[PET-OMat-S (machine-learned potential)] Ni5SiAs [P4/mmm] (remark: without LO-TO splitting): top zone-centre optical mode = 316 cm^-1
[rVV10] orthorhombic Si2Se [#63], pressurized to 2 GPa (remark: without LO-TO splitting): top zone-centre optical mode = 512 cm^-1
[DFT-PBEsol] hexagonal NiFeP [#189], shear strain of +5.4% between the [11-20] and [0001] directions (remark: without LO-TO splitting): top zone-centre optical mode = 460 cm^-1
[HSEsol+SOC] cubic RuLa [#221] (remark: without LO-TO splitting): top zone-centre optical mode = 120 cm^-1